Simulation summary

CuAlTe₂ in P3m1 was studied in DFT-PBEsol, where its E_form equals -0.21 eV/atom.